First-principles data

TiSi2 (space group Cmcm), P trapped at a vacancy of Si, the lowest of the inequivalent Si sites, P next to 2 Si and 6 Ti by r²SCAN => closest P-Si contact 2.36 Å, closest P-Ti contact 2.57 Å, P offset from the closest perfect-lattice Si position (a vacancy) 0.12 Å